1. Ti<sub>3</sub>Cu<sub>4</sub> (No. 139): r2SCAN calculated density 6.89 g/cc, decomposition energy (negative if stable) -3 meV/atom, cohesive energy E<sub>c</sub> 4.37 eV/atom, total DOS at the Fermi energy 0.35 per eV per atom
2. Rb<sub>2</sub>MnCl<sub>6</sub> (No. 164): PBE calculated density 2.67 g/cc, decomposition energy (negative if stable) 33 meV/atom, cohesive energy E<sub>c</sub> 3.01 eV/atom
3. Bi<sub>4</sub>MgTe<sub>7</sub> (No. 164): r2SCAN+rVV10 calculated density 7.22 g/cc, decomposition energy (negative if stable) 4 meV/atom, cohesive energy E<sub>c</sub> 2.85 eV/atom
4. Np<sub>2</sub>MgIr<sub>3</sub> (No. 194): r2SCAN calculated density 16.25 g/cc, decomposition energy (negative if stable) -7 meV/atom, cohesive energy E<sub>c</sub> 5.95 eV/atom, total DOS at the Fermi energy 0.83 per eV per atom
5. beta-TiPt: PBE calculated density 12.55 g/cc, decomposition energy (negative if stable) 146 meV/atom, cohesive energy E<sub>c</sub> 6.19 eV/atom, total DOS at the Fermi energy 1.40 per eV per atom
6. CaBiS<sub>2</sub>I (No. 12): vdW-DF-cx calculated density 5.18 g/cc, decomposition energy (negative if stable) 30 meV/atom
7. VNiB2 (Pnma): PBE calculated density 6.25 g/cc, decomposition energy (negative if stable) 82 meV/atom, cohesive energy E<sub>c</sub> 6.19 eV/atom, total DOS at the Fermi energy 0.44 per eV per atom
8. RbAuI<sub>2</sub> (No. 121): r2SCAN+rVV10 calculated density 5.59 g/cc, decomposition energy (negative if stable) 37 meV/atom, cohesive energy E<sub>c</sub> 2.75 eV/atom
9. NiCrO<sub>3</sub> (No. 148): r2SCAN calculated density 5.59 g/cc, decomposition energy (negative if stable) 22 meV/atom, cohesive energy E<sub>c</sub> 5.10 eV/atom
10. Mn<sub>2</sub>V<sub>3</sub>O<sub>8</sub> (No. 12): r2SCAN calculated density 4.65 g/cc, decomposition energy (negative if stable) 31 meV/atom, cohesive energy E<sub>c</sub> 5.75 eV/atom
11. Ba<sub>4</sub>Mn<sub>3</sub>O<sub>9</sub> (No. 44): r2SCAN calculated density 6.03 g/cc, decomposition energy (negative if stable) 31 meV/atom, cohesive energy E<sub>c</sub> 5.32 eV/atom
12. LaBe<sub>13</sub> (No. 226): r2SCAN+rVV10 calculated density 3.02 g/cc, decomposition energy (negative if stable) -81 meV/atom, cohesive energy E<sub>c</sub> 4.05 eV/atom, total DOS at the Fermi energy 0.19 per eV per atom [observed: density 2.98 g/cm³ (X-ray density)]
13. CaReB4 (Cmmm): r2SCAN calculated density 7.23 g/cc, cohesive energy E<sub>c</sub> 6.17 eV/atom, total DOS at the Fermi energy 0.12 per eV per atom
14. K<sub>2</sub>Ti<sub>6</sub>O<sub>12</sub>S (No. 12): r2SCAN+rVV10 calculated density 3.42 g/cc, decomposition energy (negative if stable) 27 meV/atom, cohesive energy E<sub>c</sub> 6.36 eV/atom
15. Hf4Nb2N5 (R-3m): r2SCAN calculated density 12.00 g/cc, cohesive energy E<sub>c</sub> 7.27 eV/atom, total DOS at the Fermi energy 0.36 per eV per atom
16. BaMgGe (No. 129): r2SCAN+rVV10 calculated density 4.58 g/cc, cohesive energy E<sub>c</sub> 3.36 eV/atom, total DOS at the Fermi energy 0.079 per eV per atom [observed: density 4.54 g/cm³ (anti-PbFCl type, directly measured density)]